Crystal  Symmetry  Case  Theory  Remark  Result
monoclinic hafnium oxide  -  defect pair of a Nb dopant on a Hf site and a Sn dopant on a Hf site  HSE06  shallow levels aren't counted  highest stable charge state 1 e; lowest stable charge state -3 e
rocksalt magnesium oxide  -  defect pair of a B dopant on a Mg site and a F dopant on an O site  HSE06  B_Mg–F_O can rearrange into a lower defect; shallow levels aren't counted  highest stable charge state 2 e; lowest stable charge state -1 e
diamond cubic silicon  Fd-3m  defect pair of a Ge substitutional and a S substitutional  HSE06  shallow levels aren't counted  highest stable charge state 2 e; lowest stable charge state 0 e
bixbyite indium oxide  -  defect pair of a Hf dopant on an In site and a W dopant on an In site  HSE06  Hf_In–W_In(+4) may not be converged; shallow levels aren't counted  highest stable charge state 4 e